Compound & Symmetry & System & Functional & Remark & Result \\
\hline
ordered Ga₀.₅Al₀.₅N & P3m1, #156 & pressure: 6 GPa & PBEsol & doubtful & lattice thermal conductivity parallel to c (300 K) 135.3 W/m-K \\
Au3Cu5 & Cmmm & - & EAM (force field) & - & average volume per atom 13.9 Å^3/atom \\